compound  system  functional  remark  common logarithm of the reaction probability per surface collision from the gas phase at 300 °C, layer blocking not included
the reaction N2H4* → 2 NH2* on Ru(10-15) precovered with 0.6 cymene per nm²  1.69 nm² cell, cymene: p-cymene  harmonic transition-state theory on r2SCAN+rVV10//rev-vdW-DF2  the same calculation in rev-vdW-DF2 missed its lab check on clean surfaces' barriers; the search may have missed a lower arrangement of the layer; any barrier to entering the layer is left out  0.0